Computed values

r2SCAN gives a lithium–hydrogen defect pair (Li_Mg–H_i) in MgO (charge 0, Cs symmetry, atom: the defect's H, with 1 O, 1 Li and 1 Mg as neighbours) a H...O separation to the closest acceptor toward which the O-H bond is directed of 2.02 Å, a D···A distance (O–H···O, nearest acceptor faced by the bond) of 2.93 Å and a ∠O–H···O (nearest acceptor faced by O–H) of 154 °.